[r²SCAN+rVV10] clean (111) facet of Cu, SiH2I2 adsorbed on a full inhibitor layer of butanethiol (bound by BuSH → C4H9S* + ½ H2; 6.1 per nm²), 1.48 nm² cell (remark: not checked against measurements): molecular adsorption energy (negative if bound) = -0.29 eV
[optB88-vdW//r²SCAN+rVV10] H-terminated Si(100)-(2×1), one H per surface dimer atom, PCl3 adsorbed, 1.18 nm² cell (remark: not checked against measurements): molecular adsorption energy (negative if bound) = -0.43 eV
[ωB97M-V//r²SCAN+rVV10] amorphous SiO2 with 4.1 OH per 100 Å² of surface, bis(cyclopentadienyl)dimethylhafnium adsorbed on a full inhibitor layer of trimethoxy(propyl)silane (bound by Si(nPr)(OMe)3 + H* → SiC5H13O2* + CH4O; 2.8 per nm²), less one molecule per cell,, 1.45 nm² cell (remark: not checked against measurements; one patch of a glass that a learned potential made; the slab has a lower form): molecular adsorption energy (negative if bound) = -0.89 eV
[rev-vdW-DF2//r²SCAN+rVV10] amorphous Al2O3 with 7.2 OH per 100 Å² of surface, benzoic acid adsorbed, 1.11 nm² cell (remark: not checked against measurements; includes a surface proton's move; one patch of a glass that a learned potential made; the slab has a lower form): molecular adsorption energy (negative if bound) = -1.47 eV
[rev-vdW-DF2//r²SCAN+rVV10] clean (110) facet of Mo, Mo(C6H6)2 adsorbed on a full inhibitor layer of bis(dimethylamino)dimethylsilane (bound by SiMe2(NMe2)2 → SiC6H17N2* + ½ H2; 2.0 per nm²), less one molecule per cell,, 1.54 nm² cell (remark: not checked against measurements; a structure isn't fully relaxed; its electronic state is in doubt; the inhibitors move aside, over an unknown barrier): molecular adsorption energy (negative if bound) = -2.35 eV
[RPBE//r²SCAN+rVV10] clean (110) facet of W, NH3 adsorbed on a full inhibitor layer of bis(dimethylamino)dimethylsilane (bound by SiMe2(NMe2)2 → SiC4H12N* + C2H6N*; 1.3 per nm²), 1.48 nm² cell (remark: r2SCAN+rVV10 missed its lab check on layers' densities and losses): molecular adsorption energy (negative if bound) = 0.35 eV
[r²SCAN+rVV10] clean (0001) facet of Ru, methoxo(methyl)bis(methylcyclopentadienyl)hafnium adsorbed on a full inhibitor layer of (dimethylamino)trimethylsilane (bound by SiMe3(NMe2) → SiC5H14N* + ½ H2; 1.9 per nm²), 1.57 nm² cell (remark: not checked against measurements): molecular adsorption energy (negative if bound) = -0.68 eV
[ωB97M-V//r²SCAN+rVV10] amorphous Si3N4 with 4.3 NH2 and 4.3 NH per 100 Å² of surface, tricarbonyl(1,3-cyclohexadiene)ruthenium adsorbed on a full inhibitor layer of acetic acid (bound by AcOH + NH2* → C2H3O2* + NH3; 4.3 per nm²), less one molecule per cell,, 1.16 nm² cell (remark: not checked against measurements; one patch of a glass that a learned potential made; the slab has a lower form): molecular adsorption energy (negative if bound) = -0.90 eV
[rev-vdW-DF2//r²SCAN+rVV10] bare TiN(100), MoOCl4 adsorbed on a full inhibitor layer of butylphosphonic acid (bound by BuPO3H2 → PC4H10O3* + ½ H2; 5.6 per nm²), less one molecule per cell,, 1.78 nm² cell (remark: not checked against measurements; the adsorbed precursor is ionized, so this holds only at about one per cell): molecular adsorption energy (negative if bound) = -1.45 eV
[optB88-vdW//r²SCAN+rVV10] clean (111) facet of Pt, tetrakis(dimethylamido)hafnium adsorbed on a full inhibitor layer of trimethoxy(propyl)silane (bound by Si(nPr)(OMe)3 → SiC6H15O3* + ½ H2; 1.8 per nm²), less one molecule per cell,, 1.67 nm² cell (remark: not checked against measurements): molecular adsorption energy (negative if bound) = -3.09 eV
[optB88-vdW//r²SCAN+rVV10] amorphous Ta2O5 with 4.7 OH per 100 Å² of surface, MoCl5 adsorbed, 1.27 nm² cell (remark: not checked against measurements; includes a surface proton's move; one patch of a glass that a learned potential made; the slab has a lower form): molecular adsorption energy (negative if bound) = -2.45 eV
[optB88-vdW//r²SCAN+rVV10] amorphous HfO2 with 6.7 OH per nm², (cyclopentadienyl)tris(dimethylamido)hafnium adsorbed on a full inhibitor layer of butanoic acid (bound by nPrCOOH + OH* → C4H7O2* + H2O; 5.0 per nm²), 1.19 nm² cell (remark: not checked against measurements; one patch of a glass that a learned potential made): molecular adsorption energy (negative if bound) = -1.07 eV